Calculated properties

Task: estimate the r²SCAN+D3(BJ)-ATM result for the I(Te) defect in TeZr (P-6m2, no. 187) (on 1 of 18 sublattice sites).
Answer: substitutional energy 1.2 eV

Q: What does HSE06 give for the C(N) defect (site 1 of 2) in Hf5N6Sc (C2/m, no. 12) (on 1 of 18 sublattice sites) (remark: doubtful)?
A: The substitutional energy is 1.0 eV.

Q: What does r2SCAN give for the Si(B) defect in BO3Tl3 (P6_3/m, no. 176) (on 1 of 4 sublattice sites)?
A: The substitutional energy is 1.3 eV.

Q: What does HSE06 give for Zn substituting for Ag in Ag2HgSe2 (P-1) (1 in 14) (remark: doubtful: it includes the strain energy of another functional's geometry)?
A: The substitutional energy is 0.8 eV.

Q: What does r2SCAN give for the Au(Pt) defect (site 1 of 4) in In3Pt7 (P-1, no. 2) (on 1 of 21 sublattice sites)?
A: The substitutional energy is 0.4 eV.

Q: What does SOGGA give for the Si(Ga) defect (site 3 of 6) in Ga6P5Sb (P3m1, no. 156) (on 1 of 18 sublattice sites)?
A: The substitutional energy is 1.1 eV.

Task: estimate the BLYP+D3 result for Al substituting for Hg (site 2 of 2) in Cd4Hg2Se5Te (P3m1) (1 in 6) (remark: doubtful: it includes the strain energy of another functional's geometry).
Answer: substitutional energy -1.7 eV

Task: estimate the PET-OMat-S (machine-learned potential) result for the Se(S) defect (site 4 of 5) in Mo2S7Sn2Te (Cm, no. 8) (on 1 of 28 sublattice sites).
Answer: substitutional energy 0.2 eV

Q: What does PBEsol+D3(BJ) give for Pb substituting for Ag in Ba4AgIn (P4/mmm) (1 in 4) (remark: doubtful: it includes the strain energy of another functional's geometry)?
A: The substitutional energy is -1.3 eV.

Q: What does PBEsol give for the Hg(Mg) defect in wurtzite MgTe (on 1 of 18 sublattice sites)?
A: The substitutional energy is 1.5 eV.

Q: What does HSE06 give for the Ga(Al) defect in Ag6Al2La (P4/mmm, no. 123) (on 1 of 8 sublattice sites)?
A: The substitutional energy is -0.2 eV.

Q: What does r2SCAN give for Te substituting for Bi in IrBiSe (P213) (1 in 8) (remark: doubtful)?
A: The substitutional energy is 0.2 eV.

Q: What does HSE06 give for the Cu(Rh) defect in In3Mg3PdRh2 (P-62m, no. 189) (on 1 of 6 sublattice sites)?
A: The substitutional energy is 1.3 eV.

Q: What does HSE06 give for In substituting for Ge in La2Ni2GeAs (P-6m2) (1 in 4)?
A: The substitutional energy is 1.5 eV.

Task: estimate the HSE06 result for the Pd(Ni) defect in AuNiTi2 (P4mm, no. 99) (on 1 of 8 sublattice sites).
Answer: substitutional energy -0.7 eV

Task: estimate the r²SCAN+D3(BJ) result for the Ag(Mg) defect in Bi2CdLi2Mg (P-4m2, no. 115) (on 1 of 4 sublattice sites).
Answer: substitutional energy 1.3 eV

Task: estimate the r2SCAN result for the P(C) defect (next to 6 Ta) in C5Ta4V (I4/mmm, no. 139) (on 1 of 25 sublattice sites) (remark: doubtful: the cells may differ in a second way, such as a distortion that only some of them made, so their differences needn't come from the stated change).
Answer: substitutional energy 2.2 eV

Q: What does HSE06 give for the Au(Pd) defect in B2 PdSc (on 1 of 16 sublattice sites) (remark: doubtful: it includes the strain energy of another functional's geometry)?
A: The substitutional energy is 0.4 eV.

Q: What does r²SCAN+D3(BJ) give for As substituting for S in MgCdSTe (I212121) (1 in 8)?
A: The substitutional energy is 2.7 eV.

Task: estimate the r²SCAN+rVV10 result for the Fe(Ir) defect in A15 IrNb3 (on 1 of 8 sublattice sites).
Answer: substitutional energy 2.3 eV

Task: estimate the r2SCAN result for the Sb(Fe) defect (next to 8 Fe) in Fe11Si5 (Pm-3m, no. 221) (on 1 of 22 sublattice sites) (remark: doubtful: it includes the strain energy of another functional's geometry).
Answer: substitutional energy 2.6 eV

Q: What does SevenNet-0 (machine-learned potential) give for In substituting for Pd (next to 4 Ca and 8 Pd) in CaTaPd6 (P4/mmm) (1 in 24)?
A: The substitutional energy is 0.2 eV.

Q: What does GAM give for P substituting for O (site 1 of 4) in BaH2Cu3V2O10 (C2/m) (1 in 20) (remark: not the ground state; doubtful: it includes the strain energy of another functional's geometry)?
A: The substitutional energy is 2.7 eV.

Q: What does r²SCAN+SOC give for the Ga(Si) defect in LaRhSi (P2_13, no. 198) (on 1 of 8 sublattice sites) (remark: doubtful: it includes the strain energy of another functional's geometry)?
A: The substitutional energy is 0.8 eV.

Q: What does r2SCAN give for the Ag(Cd) defect (site 2 of 3) in CdMgS2 (P3m1, no. 156) (on 1 of 9 sublattice sites)?
A: The substitutional energy is 2.3 eV.

Q: What does r2SCAN give for the Ga(Al) defect (9-fold site) in Al5Pd (I4/mcm, no. 140) (on 1 of 40 sublattice sites)?
A: The substitutional energy is 0.0 eV.

Q: What does LDA give for the Ga(Al) defect in AlCs2F5 (P4/mmm, no. 123) (on 1 of 4 sublattice sites) (remark: doubtful: it includes the strain energy of another functional's geometry)?
A: The substitutional energy is 3.8 eV.

Task: estimate the PET-OMat-S (machine-learned potential) result for the Cl(Se) defect in 2H-NbSe2 (on 1 of 16 sublattice sites) (remark: doubtful: it includes the strain energy of another functional's geometry).
Answer: substitutional energy -0.9 eV

Task: estimate the PBEsol result for the Fe(W) defect in scheelite-type BaO4W (I4_1/a, no. 88) (on 1 of 4 sublattice sites).
Answer: substitutional energy 5.7 eV

Q: What does PET-MAD-S 1.6 (machine-learned potential) give for Bi substituting for Sb (site 1 of 4) in Al6NAsSb4 (C2) (1 in 16)?
A: The substitutional energy is 0.7 eV.

Task: estimate the r2SCAN result for Si substituting for O (site 5 of 5) in Y2GeO5 (C2/c) (1 in 20).
Answer: substitutional energy 7.8 eV

Task: estimate the SG4 result for the Zn(In) defect (site 3 of 5) in AlAsIn5N5 (P1, no. 1) (on 1 of 10 sublattice sites) (remark: doubtful: it includes the strain energy of another functional's geometry).
Answer: substitutional energy 0.4 eV